Computed values

Q: What does PBE+U give for GdFe4Si2 (P42/mnm)?
A: The E_form is -0.42 eV per atom.

Q: What does DFT (PBE) give for beta-GaAlO3 (C2/m) (+1.2% biaxial strain in the (010) plane)?
A: The a-axis lattice constant is 12.31 Å, the b-axis lattice constant is 2.976 Å, the lattice parameter c is 5.855 Å, the density ρ is 4.624 g/cc, the mean nearest-neighbor separation is 1.878 Å and the shortest center-to-vertex distance in the Al coordination polyhedron is 1.891 Å.